Computed values

formula & theory & remark & calculated band gap [eV] \\
\hline
hexagonal ErGaO$_{3}$ & r²SCAN & 4f levels left out & 3.68 \\